Simulation summary

Calculations on Nb3PoBr3Cl4 (P3m1) with r2SCAN+rVV10 yield a bulk modulus K of 25 GPa. Calculations on Mn7Co3O11 (P1) with r2SCAN+U yield a bulk modulus K of 128 GPa. Calculations on CdZnGeSe4 (I-4) with DFT-r2SCAN yield a bulk modulus K of 35 GPa. Calculations on NbTaNa2O4 (P-6m2) with DFT-r2SCAN yield a bulk modulus K of 167 GPa. Calculations on TlSbO2 (Cc) with DFT-r2SCAN yield a bulk modulus K of 12 GPa. Calculations on CuSeO3 (Pnma) with r2SCAN+U yield a bulk modulus K of 11 GPa. Calculations on Sr3PbS4 (I4/mmm) with r2SCAN+rVV10 yield a bulk modulus K of 56 GPa. With r2SCAN+rVV10, we obtain for HgGa2Te2 (P-3m1) a bulk modulus K of 24 GPa. With DFT-r2SCAN, we obtain for PtGe2S (P21/c) a bulk modulus K of 107 GPa. With DFT-r2SCAN, we obtain for AlGa3Ni3 (R3m) a bulk modulus K of 148 GPa. Calculations on Ru4Zr3Sc (Im-3m) with DFT-r2SCAN yield a bulk modulus K of 186 GPa. Calculations on YCuPt2O6 (Cmmm) with r2SCAN+U yield a bulk modulus K of 205 GPa. With DFT-r2SCAN, we obtain for Au4AgI5 (C2) a bulk modulus K of 9 GPa. With r2SCAN+rVV10, we obtain for Pd4Mg4LiGeSb3 (R3m) a bulk modulus K of 91 GPa. With r2SCAN+rVV10, we obtain for CoZnS2 (R3m) a bulk modulus K of 78 GPa. With DFT-PBEsol, we obtain for Pd3S (Cmcm) a bulk modulus K of 141 GPa.